Simulation summary

Experimentally, unstrained ZrSe2 (P-3m1) has a band gap of 1.2 eV. 1T-zirconium(IV) selenide (on the lattice of SnSe2) was studied in rev-vdW-DF2, where its calculated E_gap equals 0.31 eV.

HfS8Zr3 (P-4m2, No. 115) was studied in HSE06@PBE, where its calculated E_gap equals 1.79 eV.

C3Si (P3m1, No. 156) was studied in PBE0, where its calculated E_gap equals 2.88 eV.

Experiment gives unstrained Zr (hexagonal, P63/mmc) a band gap of 0 eV (a metal, no gap). Within r2SCAN, hcp zirconium (-2.4% biaxial strain in the (0001) plane) is found to have a calculated E_gap of 0.00 eV.